Computed values

crystal & symmetry & case & functional & remark & result \\
\hline
rock-salt SnSb & Fm-3m & +1% uniaxial strain along [111] & MACE-MPA-0 (machine-learned potential) & - & E$_{strain}$ 0.300 meV per atom; uniaxial stress (+ tensile, − compressive) 0.332 GPa \\
CdZnTe2 & P3m1 & +1.6% uniaxial strain along [1-100] & SevenNet-l3i5 (machine-learned potential) & - & E$_{strain}$ 0.975 meV per atom; uniaxial stress (+ tensile, − compressive) 0.597 GPa \\
HfSeTe & P2/m & uniaxial [100] strain of +1.2% & PBE+D3(BJ) & - & E$_{strain}$ 0.467 meV per atom; uniaxial stress (+ tensile, − compressive) 0.493 GPa \\
Mn$_{2}$OS & P2$_{1}$/m & -0.8% biaxial strain parallel to (100) & SevenNet-l3i5 (machine-learned potential) & doubtful: it relaxed to a cell whose proportions differ from the given one's by over 8% & E$_{strain}$ 1.178 meV per atom; mean biaxial stress (tension positive) -1.517 GPa \\
ordered W$_{0.5}$Mo$_{0.5}$Se$_{0.25}$Te$_{1.75}$ & P3m1 & [1$\bar{1}$00], [0001] shear strain component = +2.4% & rev-vdW-DF2 & - & E$_{strain}$ 0.841 meV per atom; shear stress 0.431 GPa \\
Na$_{3}$FeO$_{4}$ & Pmn2$_{1}$ & +0.8% biaxial strain parallel to (001) & MACE-MPA-0 (machine-learned potential) & - & E$_{strain}$ 0.372 meV per atom; mean biaxial stress (tension positive) 0.565 GPa \\
B-Nb2O5 & C2/c & -1.5% uniaxial strain along [100] & SevenNet-0 (machine-learned potential) & - & E$_{strain}$ 1.604 meV per atom; uniaxial stress (+ tensile, − compressive) -2.672 GPa \\
α-Ta$_{5}$Si$_{3}$ & I4/mcm & +1% biaxial strain parallel to (110) & PET-MAD-S 1.6 (machine-learned potential) & - & E$_{strain}$ 3.677 meV per atom; mean biaxial stress (tension positive) 3.762 GPa \\
2H-MoTe2 & P63/mmc & +2% uniaxial strain along [11-20], other dimensions held & r2SCAN+rVV10 & - & E$_{strain}$ 3.670 meV per atom; uniaxial stress (+ tensile, − compressive) 2.360 GPa \\
Ga2AlP3 & P3m1 & +2.4% uniaxial strain along [1-100], other dimensions held & GFN1-xTB (tight binding) & - & E$_{strain}$ 4.863 meV per atom; uniaxial stress (+ tensile, − compressive) 2.884 GPa \\
SiO$_{2}$ & C2 & -2% biaxial strain parallel to (001) & PET-OMAD-S (machine-learned potential) & - & E$_{strain}$ 4.771 meV per atom; mean biaxial stress (tension positive) -2.181 GPa \\
TaNb3O8 & Pmmm & +2% biaxial strain in the (010) plane, other dimensions held & SevenNet-0 (machine-learned potential) & - & E$_{strain}$ 14.92 meV per atom; mean biaxial stress (tension positive) 9.334 GPa \\
alpha-Mg & - & -1% biaxial strain parallel to (0001) & EAM (force field) & - & E$_{strain}$ 1.247 meV per atom; mean biaxial stress (tension positive) -0.874 GPa \\
ordered Mg$_{0.25}$Zn$_{0.75}$S$_{0.75}$Te$_{0.25}$ & P3m1 & uniaxial [11$\bar{2}$0] strain of +1.5% & MACE-MPA-0 (machine-learned potential) & - & E$_{strain}$ 0.925 meV per atom; uniaxial stress (+ tensile, − compressive) 0.854 GPa \\
Cu$_{7}$Zn & P2/m & -0.8% biaxial strain parallel to (001) & SevenNet-0 (machine-learned potential) & - & E$_{strain}$ 0.965 meV per atom; mean biaxial stress (tension positive) -1.647 GPa \\
ordered SnS$_{0.5}$Te$_{0.5}$ & Cm & -3% strain along [100], no Poisson relaxation & PET-MAD-S 1.6 (machine-learned potential) & - & E$_{strain}$ 3.524 meV per atom; uniaxial stress (+ tensile, − compressive) -1.322 GPa \\
ordered ZnS$_{0.75}$Se$_{0.25}$ & P3m1 & [0001], [1$\bar{1}$00] shear strain component = +2.4% & Stillinger-Weber (force field) & - & E$_{strain}$ 1.037 meV per atom; shear stress 0.699 GPa \\
AlB$_{3}$Sb$_{4}$ & P$\bar{4}$3m & [001], [110] shear strain component = +6.75% & DFT-LDA & doubtful: it includes the strain energy of another functional's geometry & E$_{strain}$ 18.72 meV per atom \\
TiSe$_{2}$ & - & 2D sheet, strained +3% along both in-plane axes & GFN1-xTB (tight binding) & - & E$_{strain}$ 9.154 meV per atom; average in-plane stress (tensile positive) 1.034 N/m \\
Ge3As4 & I-43d & +1.6% biaxial strain in the (001) plane & DFT (PBEsol) & - & E$_{strain}$ -0.061 meV per atom; mean biaxial stress (tension positive) 0.018 GPa \\
ordered Ga$_{0.5}$Al$_{0.5}$Sb & R3m & (0001) biaxial strain, ε$_{∥}$ = +2.4%, ε$_{⊥}$ = 0 & DFT (PBEsol) & - & E$_{strain}$ 12.38 meV per atom; mean biaxial stress (tension positive) 2.756 GPa \\
BaSrTiSnO$_{6}$ & F$\bar{4}$3m & -1.5% biaxial strain parallel to (001) & PET-MAD-S 1.6 (machine-learned potential) & - & E$_{strain}$ 6.654 meV per atom; mean biaxial stress (tension positive) -5.606 GPa \\
Ge3Si3N8 & C2 & +2% biaxial strain in the (010) plane, other dimensions held & PET-OMat-S (machine-learned potential) & - & E$_{strain}$ 12.52 meV per atom; mean biaxial stress (tension positive) 9.011 GPa \\
ordered GaTe$_{0.5}$Se$_{0.5}$ & P$\bar{6}$m2 & uniaxial [11$\bar{2}$0] strain of -2% & PET-OMAD-S+D3(BJ) (machine-learned potential) & - & E$_{strain}$ 2.482 meV per atom; uniaxial stress (+ tensile, − compressive) -1.593 GPa \\
W$_{6}$Ag & Fmmm & +0.8% biaxial strain parallel to (100) & GFN1-xTB (tight binding) & - & E$_{strain}$ 1.979 meV per atom; mean biaxial stress (tension positive) 1.930 GPa \\
Mg₂AsBr & R3̄m, no. 166 & (101̄0) in-plane biaxial strain of +1%, no out-of-plane cell relaxation & DFT-LDA & - & E$_{strain}$ 1.689 meV per atom; mean biaxial stress (tension positive) 1.126 GPa \\
W$_{2}$MoO$_{9}$ & Cmmm & -1.5% biaxial strain parallel to (001) & DFT (PBEsol) & - & E$_{strain}$ 10.60 meV per atom; mean biaxial stress (tension positive) -7.301 GPa \\
InSb & - & -1.5% biaxial strain parallel to (001) & DFT (PBEsol) & - & E$_{strain}$ 3.459 meV per atom; mean biaxial stress (tension positive) -0.934 GPa \\
LiHg$_{3}$ & P6$_{3}$/mmc & +2.4% biaxial strain parallel to (0001) & DFT (PBEsol) & doubtful & E$_{strain}$ 3.046 meV per atom \\
CrF$_{3}$ & R$\bar{3}$c & +2.4% biaxial strain parallel to (0001) & SevenNet-l3i5 (machine-learned potential) & - & E$_{strain}$ 1.709 meV per atom; mean biaxial stress (tension positive) 0.945 GPa \\
LiNbO3-type LiTaO$_{3}$ & - & (0001) biaxial strain, ε$_{∥}$ = +2.4%, ε$_{⊥}$ = 0 & SevenNet-l3i5+D3(BJ) (machine-learned potential) & - & E$_{strain}$ 10.33 meV per atom; mean biaxial stress (tension positive) 6.125 GPa \\
CrFeAl$_{2}$Ge$_{2}$ & P$\bar{4}$m2 & (100) biaxial strain, ε$_{∥}$ = +3%, ε$_{⊥}$ = 0 & PET-OMat-S (machine-learned potential) & - & E$_{strain}$ 21.73 meV per atom; mean biaxial stress (tension positive) 7.069 GPa \\